Calculations on Ga₃In₃PSb₅ (Cm, monoclinic) with r2SCAN+SOC (remark: doubtful: it includes the strain energy of another functional's geometry) yield an energy of mixing from InGaP2 and InGaSb2 in the Cm structure of 37.73 meV/atom.